{"formula": "Ti3Ta3Al2C4", "sg": "P-3m1", "xc": "optB86b-vdW", "average volume per atom [Å³ per atom]": 13.0}
{"formula": "paratellurite (TeO2)", "case": "+1.2% strain applied along the [100] axis", "xc": "HSE12s+SOC", "calculated VBM–CBM gap [eV]": 4.17, "experiment": "unstrained TeO2 (α, P41212): optical gap 3.75 eV"}
{"formula": "InAl3Sb4", "sg": "P-43m", "case": "at 2 GPa", "xc": "PBEsol", "lowest q = 0 optical phonon frequency ν_opt (minus sign if imaginary) [cm^-1]": 41.12, "κl,avg (300 K) [W/m·K]": 14.20, "mean phonon thermal conductivity κph at 300 K, excluding phonon-isotope scattering [W/m·K]": 14.29}
{"formula": "ordered MnAlSi0.25Ge0.75", "sg": "I4mm, #107", "xc": "LDA", "average DOS within approximately ±0.4 eV of the Fermi level [states/eV per atom]": 0.621, "degree of spin polarisation around EF [%]": -35.71, "largest local magnetic moment (spin contribution) [μ_B]": 1.865}
{"formula": "ordered CdS0.25Se0.25Te0.5", "sg": "R-3m, #166", "case": "under 1.5 GPa pressure", "xc": "r²SCAN", "length of lattice vector a [Å]": 4.082, "c [Å]": 40.33, "mass density [g/cc]": 6.984, "mean distance to the closest neighbouring atom [Å]": 2.856, "Cd-site bond length averaged over the 6 nearest neighbours [Å]": 2.897}
{"formula": "Ba2Cd3Ag", "sg": "R-3m, #166", "case": "at the lattice parameters of Ba2Mg3Ag", "xc": "N12", "average DOS within approximately ±0.2 eV of the Fermi level [states/eV per atom]": 0.873}
{"formula": "NbRuSi", "sg": "P-6m2", "case": "+2% biaxial strain in the (10-10) plane", "xc": "HSE06", "calculated VBM–CBM gap [eV]": 0.00, "experiment": "unstrained NbRuSi (TiFeSi type, oI36, Ima2): band gap 0 eV (a metal, no gap)"}
{"formula": "ReRh2", "sg": "Cmcm, #63", "case": "+1% equibiaxial strain in (010)", "xc": "WC", "average DOS within approximately ±0.2 eV of the Fermi level [states/eV per atom]": 0.659}
{"formula": "ordered Hg0.125Zn0.875Te", "sg": "P3m1, #156", "xc": "RS-DDH", "calculated lowest direct band-gap energy E_dir [eV]": 1.312}
{"formula": "Tl2In3Br3I2", "sg": "C2/m, #12", "xc": "r²SCAN", "average volume per atom [Å³ per atom]": 39.4}
{"formula": "BaCuAs2", "sg": "Cmcm, #63", "xc": "r²SCAN", "lowest q = 0 optical phonon frequency ν_opt (minus sign if imaginary) [cm^-1]": 72.10}
{"formula": "ScCu2O4", "sg": "I41/a, #88", "xc": "PBEsol", "calculated VBM–CBM gap [eV]": 0.00}